Calculated properties

hexagonal C2 Ge1 Sn1 Ti4 (P-6m2, No. 187), (11-20)-oriented surface, 7.8 Å thin film by HSE → work function φ 3.59 eV
tetragonal Mo1 Ti4 (I4/m, No. 87), (100)-oriented surface, 3.6 Å thin film by HISS → work function φ 3.48 eV
orthorhombic Al1 N1 Zr3 (Cmcm, No. 63), (110)-oriented surface, 6.4 Å thin film by GGA-PBEsol → work function φ 3.43 eV
tetragonal Mg2 Sc1 Y3 (P4/mmm, No. 123), (101)-oriented surface, 3.5 Å thin film by GGA-PBEsol → work function φ 3.18 eV
Hf2AlN (R-3m), (11-20) surface, 7.9 Å film by r²SCAN → work function φ 3.43 eV
V2Te3 (C2/m), sheet, 1 layer by r2SCAN+D3(BJ) → work function φ 4.69 eV
monoclinic Au1 Mg8 Rh2 (C2/m, No. 12), (001)-oriented surface, 18.5 Å thin film by r2SCAN+SOC → work function φ 3.61 eV
monoclinic Fe3 Si4 (C2/m, No. 12), (001)-oriented surface, 13.3 Å thin film by r²SCAN (remark: doubtful) → work function φ 4.33 eV
rhombohedral Al2 Cu1 Ni2 (R3m, No. 160), (11-20)-oriented surface, 9.3 Å thin film by GGA-PBEsol → work function φ 4.44 eV
In2 La3 Mg3 Pd1, thin film exposing the (10-10) face, ~13 Å thick, indexed on the ordered crystal's axes, outermost In replaced by Sn by GGA-PBEsol → work function φ 3.02 eV
orthorhombic In1 S1 Y3 (Cmcm, No. 63), (100)-oriented surface, 5.8 Å thin film by GGA-PBEsol → work function φ 2.95 eV
cubic Fe2 Ge1 Mn1 (Fm-3m, No. 225), (110)-oriented surface, 7.9 Å thin film by HSE (remark: doubtful) → work function φ 4.42 eV
tetragonal Al1 Ga1 Pt2 Sr1 (I-4m2, No. 119), (100)-oriented surface, 8.4 Å thin film by WC → work function φ 3.30 eV
rhombohedral In3 La4 (R-3, No. 148), (10-10)-oriented surface, 8.4 Å thin film by r2SCAN+SOC → work function φ 3.08 eV
tetragonal Cu4 Pt1 (I4/m, No. 87), (001)-oriented surface, 3.7 Å thin film by HSE (remark: doubtful) → work function φ 4.79 eV
tetragonal Co1 Ge2 Nb1 (P4/nmm, No. 129), (100)-oriented surface, 12.9 Å thin film by BEEF-vdW → work function φ 4.61 eV
CaPb (P4/mmm), (110) surface, 12.6 Å film by HSE → work function φ 3.26 eV
LaY3Ag2 (P4/mmm), (110) surface, 5.1 Å film by r²SCAN → work function φ 3.05 eV
monoclinic Mo1 V5 (C2/m, No. 12), (110)-oriented surface, 11.0 Å thin film by optB86b-vdW → work function φ 4.08 eV
CuGe2P3 (Cc), (010) surface, 5.7 Å film by GGA-PBEsol (remark: doubtful) → work function φ 5.14 eV
tetragonal Co1 Hf5 Zn4 (P4/mmm, No. 123), (110)-oriented surface, 4.6 Å thin film by r2SCAN+rVV10 → work function φ 4.22 eV
orthorhombic C3 Cr1 Ta1 Zr1 (Imm2, No. 44), (010)-oriented surface, 4.5 Å thin film by r²SCAN → work function φ 3.45 eV
ZrCu2Si2 (I4/mmm), (100) surface, 7.4 Å film by HSE → work function φ 4.66 eV
tetragonal Au3 Ca2 Sr1 (P4/mmm, No. 123), (101)-oriented surface, 13.8 Å thin film by HSE → work function φ 3.11 eV
In5As3Sb2 (C2/m), (100) surface, 9.3 Å film by LDA → work function φ 4.69 eV
rhombohedral Ca4 S3 (R-3m, No. 166), (10-11)-oriented surface, 10.2 Å thin film by v2-sregTM → work function φ 3.79 eV
tetragonal Ru5 Ta4 Zn1 (P4/mmm, No. 123), (110)-oriented surface, 8.9 Å thin film by GGA-PBEsol → work function φ 4.71 eV
Mg2 Pd4 Sc3, thin film exposing the (0001) face, ~9 Å thick, indexed on the ordered crystal's axes, outermost Sc replaced by Y by HSE → work function φ 2.62 eV
Co2 Mn3, thin film exposing the (001) face, t_film ≈ 9 Å, surface ∥ parent {11-21}_hex, Fe replacing the outermost Co by GGA-PBEsol (remark: doubtful) → work function φ 4.34 eV
K2CuO2 (I4/mmm), (110) surface, 10.9 Å film by PBEsol+U → work function φ 3.70 eV
tetragonal Ir1 La1 P1 Rh1 Sn1 (P4/nmm, No. 129), (100)-oriented surface, 8.2 Å thin film by HSE12 → work function φ 3.97 eV
K2N2Cl, (010) film, about 8 Å thick (on the ordered crystal's own axes), with Cs for the outermost K by HSE (remark: doubtful: the k-mesh, or the interpolation on it, may be too coarse) → work function φ 1.32 eV